Calculated properties

With HSE06-D3(BJ)//r²SCAN+rVV10, we obtain for the reaction GeH3CH3(g) → GeH2CH3* + H* (dissociative adsorption) at two bonded surface atoms (bare Si and bare Si) on otherwise H-covered Si(110) (1.25 nm² cell) (remark: not checked against measurements) an adsorption energy before reaction (negative if bound) of -0.67 eV and a reaction energy (from the separated reactants to the product) of -2.54 eV.
Calculations on the reaction O-Hf(NEtMe)3* + iPrOH → O-Hf(NEtMe)2(OiPr)* + HNEtMe (co-reactant's ligand exchange; following O-H* + Hf(NEtMe)4 → O-Hf(NEtMe)3* + HNEtMe; the grafted Hf is bonded to one O and one OH of the surface) on SiO$_{2}$(101) surface (α-cristobalite) bearing 4.9 OH/nm² as single silanols (1.63 nm² cell) with ωB97M-V//r²SCAN+rVV10 (remark: not checked against measurements) yield an adsorption energy before reaction (negative if bound) of -0.97 eV, a reaction energy (from the separated reactants to the separated products) of -0.41 eV, a reaction energy (from the separated reactants to the separated products, at the best site found) of -0.85 eV, a reaction energy (from the separated reactants to the adsorbed products, before desorption) of -1.12 eV and a desorption energy of the gaseous product of 0.70 eV.